{"formula": "substitutional Al on the Si site at the CSL interface of B20-type CoSi(001) against O-terminated α-quartz SiO₂(0001)", "case": "most stable site, solute coverage 1 atom per 1.54 nm², 8:7 coincidence cell, 0° rotation, SiO₂ strained 2.9% and 1.8%", "xc": "r2SCAN meta-GGA", "remark": "an idealized interface, with no sites tried inside the SiO2; the partner has distorted; the host has moments that may be an artifact; the interface was relaxed in a higher electronic state", "minimum Al-O distance from the solute [Å]": 1.70, "net atomic charge of the Al solute (Bader) [e]": 2.33, "atomic magnetic moment of the Al solute, Hirshfeld partitioning [Bohr magnetons]": 0.01, "atomic volume of the Al solute (Voronoi) [Å³]": 12.5}